When Ge incorporated on the Al sublattice (Ge_Al) (site 1 of 2) in Al₂InScO₆ in R3, No. 146 (1/8 substitution) is calculated with r²SCAN (remark: doubtful: it includes the strain energy of another functional's geometry), the substitutional energy is 6.29 eV.

We ran PBE on CuNi2O4 in Fd-3m and found that its mean density of states in a window of roughly ±0.4 eV centred on E_F is 0.521 states/eV per atom, its spin polarisation near the Fermi level is 62.28 % and its maximum spin magnetic moment on a single atom is 0.421 Bohr magnetons.

We ran LDA on the VTiO₄ (100) surface in I4̄m2, No. 119 (5.7 Å thick) (remark: doubtful: it includes the strain energy of another functional's geometry) and found that its specific surface energy is 0.88 J/m2.

When the MoTi₃N₂ (100) surface in Imm2, No. 44 (6.2 Å thick) is calculated with r²SCAN, the mean density of states in a window of roughly ±0.2 eV centred on E_F is 0.712 states/eV per atom.